Calculated properties

| crystal | symmetry | system | theory | remark | substitution energy [eV] |
|---|---|---|---|---|---|
| Ti2Ga2O7 | P21/c, No. 14 | gallium-site zinc, sublattice concentration 1/8 | DFT-r2SCAN | - | 3.05 |
| ordered YSc1.5In1.5N4 | C2/m, No. 12 | nitrogen-site phosphorus (site 3 of 5), sublattice concentration 1/16 | DFT (LDA) | doubtful: it includes the strain energy of another functional's geometry | 3.04 |
| dicalcium cuprate | Immm, No. 71 | copper-site gallium, sublattice concentration 1/5 | vdW-DF3-opt1 | doubtful: it includes the strain energy of another functional's geometry | -0.88 |
| Pt2B | P63/mmc | F substituting for B, 1 in 8 | MS-PBEl | doubtful: it includes the strain energy of another functional's geometry | 2.00 |
| Au4Ni3 | I4/mmm, No. 139 | gold-site gallium (13-fold site), sublattice concentration 1/20 | optPBE-vdW | doubtful: it includes the strain energy of another functional's geometry | -0.68 |
| B3 beryllium sulfide | - | sulfur-site antimony, sublattice concentration 1/27 | PET-OMat-S (machine-learned potential) | - | 4.67 |
| Bi3Hf2Cu | P-4m2, No. 115 | bismuth-site germanium (8-fold site), sublattice concentration 1/12 | DFT (LDA) | doubtful: it includes the strain energy of another functional's geometry | -0.11 |
| ordered PtS0.5Se0.5Te | P-3m1, No. 164 | sulfur-site bromine, sublattice concentration 1/6 | MS1 | doubtful: it includes the strain energy of another functional's geometry | 0.49 |
| CoTa2 | I4/mcm, No. 140 | tantalum-site indium, sublattice concentration 1/16 | PET-MAD-S 1.6 (machine-learned potential) | - | 0.87 |
| ordered In0.75Ga0.25Se | P3m1, No. 156 | gallium-site lead, sublattice concentration 1/4 | PET-OMat-S+D3(BJ) (machine-learned potential) | - | 1.04 |
| Ga6Cu4La | P-6m2, No. 187 | gallium-site lead (12-fold site), sublattice concentration 1/18 | r2SCAN+SOC | doubtful: it includes the strain energy of another functional's geometry | 1.32 |
| ordered Cd0.75Zn0.25S0.25Se0.75 | Pm, No. 6 | cadmium-site gold (site 1 of 3), sublattice concentration 1/12 | DFT-HSE06 | doubtful: it includes the strain energy of another functional's geometry | 2.61 |
| nickel | Fm-3m, No. 225 | substitutional antimony, sublattice concentration 1/27 | MACE-MPA-0 (machine-learned potential) | - | -0.14 |
| Cd4Zn3S4Se3 | R3m | P substituting for S (site 3 of 4), 1 in 12 | DFT-r2SCAN | - | 2.63 |
| Sn3La5O | P63/mcm, No. 193 | oxygen-site carbon, sublattice concentration 1/4 | DFT-r2SCAN | - | 5.23 |
| TiMg6O8 | Fm-3m, No. 225 | magnesium-site gallium, sublattice concentration 1/24 | r2SCAN+rVV10 | - | 3.97 |
| Sc3BSn | R-3m, No. 166 | tin-site lead, sublattice concentration 1/7 | DFT-r2SCAN | - | 0.29 |
| Al2Cu3CoHf2 | P3m1, No. 156 | copper-site nickel (next to 3 Al, 3 Co, 1 Cu and 4 Hf), sublattice concentration 1/12 | rev-vdW-DF2 | doubtful: it includes the strain energy of another functional's geometry | -0.73 |
| chalcopyrite zinc germanium arsenide | - | zinc-site phosphorus, sublattice concentration 1/16 | DFT (LDA) | doubtful: it includes the strain energy of another functional's geometry | 2.35 |
| FeRuSrO6 | P312, No. 149 | iron-site manganese, sublattice concentration 1/6 | DFT-PBEsol | doubtful | -0.70 |
| Sn3RuSr | I4mm, No. 107 | tin-site gallium (6-fold site), sublattice concentration 1/15 | DFT-PBEsol | - | 0.15 |
| SnMgCa | P4/nmm, No. 129 | tin-site bismuth, sublattice concentration 1/8 | DFT-PBEsol | - | -0.02 |
| L12 Ni3Pt | Pm-3m, No. 221 | nickel-site sodium, sublattice concentration 1/24 | BEEF-vdW | doubtful: it includes the strain energy of another functional's geometry | 1.34 |
| Al5Ga5CdO16 | Cm, No. 8 | gallium-site zinc (site 3 of 4), sublattice concentration 1/5 | MACE-MPA-0 (machine-learned potential) | - | 2.09 |
| B2 iron monoaluminide | - | iron-site gold, sublattice concentration 1/16 | MACE-MPA-0 (machine-learned potential) | - | 0.16 |
| Ba2AuSn3 | Fmmm | Pd substituting for Au, 1 in 4 | DFT-r2SCAN | - | -0.05 |
| AgZrPO5 | C2/c | Ge substituting for P, 1 in 4 | DFT-PBEsol | - | 3.66 |
| LaPd6Bi | P4/mmm | Sn substituting for Bi, 1 in 4 | DFT-HSE06 | - | -0.98 |
| Sr5Tl3 | Fmmm | Cd substituting for Tl (10-fold site), 1 in 12 | MACE-MPA-0 (machine-learned potential) | doubtful: it relaxed to a cell whose proportions differ from the given one's by over 8% | 0.36 |
| Sc2AsS | R-3m | Mo substituting for Sc, 1 in 14 | DFT-HSE06 | - | 3.82 |
| ordered InP0.5As0.5 | P4/mmm, No. 123 | arsenic-site selenium, sublattice concentration 1/8 | DFT-HSE06 | - | -1.30 |
| MnPdNiAu | I-4m2 | Li substituting for Ni, 1 in 8 | DFT-r2SCAN | doubtful | -1.20 |